Calculated properties

At the r²SCAN+rVV10 level, Ca-W co-doped m-HfO2 (P21/c), 6.25 cat% Ca and 6.25 cat% W (stress-free, Hf28Ca2W2O64 SQS supercell, one configuration) shows a β angle of 99.2 ° and a V/N_cation of 34.33 Å³.

At the r²SCAN+rVV10 level, m-Hf0.5Zr0.5O2 in P21/c with S replacing anions on 1.56% of anion sites (stress-free, Hf16Zr16O63S SQS supercell, one configuration) shows a β angle of 98.9 ° and a V/N_cation of 34.71 Å³.

At the r²SCAN+rVV10 level, monoclinic (P21/c) Hf0.5Zr0.5O2 with La on 3.12% of the cation sites and P on 3.12% of the cation sites (stress-free, one quasi-random Hf15Zr15LaPO64 cell) shows a β angle of 98.4 ° and a V/N_cation of 35.18 Å³.